DFT results

compound, symmetry, system, method, result
Cd3Zn3SeTe5, P3m1, -, HSE06, lowest zone-center optical phonon frequency (negative if imaginary) 21.44 cm-1
RbK2ReO4, I-4, 15 GPa, r²SCAN, atomic volume 15 Å3/atom